First-principles data

## Ru5Si3 [Pbam, No. 55]
DFT (PBEsol) results
total magnetic moment per atom: 0.00 μB/atom